crystal; symmetry; functional; total magnetic moment per atom [Bohr magnetons per atom]
Sc6MnTeSe; P-62m; r2SCAN meta-GGA; 0.10